Simulation summary

Task: estimate the GGA-PBEsol result for the (001) face of KF (Fm-3m) (21.3-Å-thick slab).
Answer: average distance from each atom to its closest neighbor 2.636 Å, z_max − z_min of the slab's atomic positions 18.56 Å and shortest interatomic distance 2.620 Å